Calculated properties

Formula  Case  Functional  Remark  ΔE_mix vs. isostructural 2D ScSbSeTe2 and 2D ScSbSTe2 [meV atom⁻¹]
Sc3Sb3Se2STe6  sheet  RPBE  doubtful: it includes the strain energy of another functional's geometry  -0.019